Computed values

r2SCAN+rVV10 run on WC [Fm-3m], (210) surface (remark: perhaps lowered by a distortion) finished: surface formation energy = 1.51 J/m^2 [lab value: WC (P-6m2): mean surface energy = 2.8 J/m²]
r²SCAN run on LiScSb [F-43m], (331) surface finished: surface formation energy = 0.25 J/m^2
r²SCAN run on marcasite-type RuP₂ [Pnnm, #58], (101)-oriented surface finished: surface formation energy = 1.63 J/m^2
r2SCAN+rVV10 run on Sc₂LiPo₂Te₂ [R3̄m, #166], (0001)-oriented surface finished: surface formation energy = 0.17 J/m^2
r²SCAN run on CoFePr₂Si₆ [Amm2, #38], (111)-oriented surface, NM calculation finished: surface formation energy = 1.51 J/m^2
r2SCAN+rVV10 run on MgAgAs-type NiLuSb, (100)-oriented surface, alternative termination, non-spin-polarized (remark: may be polar) finished: surface formation energy = 1.69 J/m^2
r²SCAN run on AlMo6S8 [P1], (01-1) surface finished: surface formation energy = 0.53 J/m^2
r²SCAN run on AgCaSi [Pnma, #62], (100)-oriented surface finished: surface formation energy = 0.97 J/m^2
r²SCAN run on NiSrC₂ [Amm2, #38], (102)-oriented surface, NM calculation finished: surface formation energy = 0.94 J/m^2
r2SCAN+rVV10 run on HfRaS₃ [Pm3̄m, #221], (211)-oriented surface finished: surface formation energy = 0.82 J/m^2
GGA-PBE run on Pt₁₀Ni₃Nb₂ [C2/m, #12], (001)-oriented surface, NM calculation finished: surface formation energy = 1.17 J/m^2
GGA-PBE run on Ta₂Se [P4/nmm, #129], (001)-oriented surface finished: surface formation energy = 0.02 J/m^2
r²SCAN run on ZnHg₃ [P6₃/m, #176], (101̄0)-oriented surface (remark: perhaps lowered by a distortion) finished: surface formation energy = 0.32 J/m^2
r²SCAN run on YSrAsS [R3m, #160], (101̄4)-oriented surface finished: surface formation energy = 0.57 J/m^2
GGA-PBE run on Y3Sn [Pm-3m], (100) surface finished: surface formation energy = 0.92 J/m^2
r2SCAN+rVV10 run on Ce₂H₃N₃ [Pm, #6], (001)-oriented surface finished: surface formation energy = 0.51 J/m^2
r²SCAN run on W5B2 [Cmmm], (010) surface finished: surface formation energy = 3.02 J/m^2
r²SCAN run on Hf₄CP [R3m, #160], (011̄2)-oriented surface finished: surface formation energy = 1.83 J/m^2
r²SCAN run on CoMoP [Pnma, #62], (210)-oriented surface finished: surface formation energy = 2.04 J/m^2
r2SCAN+rVV10 run on Al₂SrH₂ [P3̄m1, #164], (101̄1)-oriented surface finished: surface formation energy = 0.97 J/m^2
r2SCAN+rVV10 run on BaSi₂ [P6/mmm, #191], (112̄0)-oriented surface finished: surface formation energy = 0.49 J/m^2
r²SCAN run on Ag [Fm3̄m, #225], (100)-oriented surface finished: surface formation energy = 1.01 J/m^2 [lab value: Ag (Fm-3m): mean surface energy = 1.14 J/m²]
r²SCAN run on Al₄Co₂Ca₄Si₉ [P3̄m1, #164], (011̄1)-oriented surface, NM calculation finished: surface formation energy = 1.24 J/m^2
GGA-PBE run on Ta₂KSe₄ [P6̄m2, #187], (0001)-oriented surface, another cut of the same face finished: surface formation energy = 0.45 J/m^2